DFT results

Formula, Space group, Functional, Computed band gap [eV]
orthorhombic Sr2ZnScO5, "Cmc21, orthorhombic", HSE06, 0.00
rhombohedral Mg2InSbO6, "R3, rhombohedral", GW (G0W0@r2SCAN), 4.79
C28H36S2, P-1, HSE06, 3.46
monoclinic TlBe2F5, "C2/c, monoclinic", HSE06, 5.95
orthorhombic PdCu5Si2, "Immm, orthorhombic", r2SCAN, 0.00
Cs2PbCo3F12, P-1, HSE06, 1.43
Ca2PaScP4, P2/m, HSE06, 0.81
Rb4Ce3InS8, R-3m, HSE06, 1.63
hexagonal Fr2OsO3, "P63/mmc, hexagonal", HSE06, 3.18
monoclinic Cs2TlCu2Cl6, "C2/m, monoclinic", HSE06, 0.14
monoclinic Y6BiAs3P2, "C2/m, monoclinic", HSE06, 0.00
orthorhombic Mg3Rh4Cu, "Pmmm, orthorhombic", r2SCAN, 0.00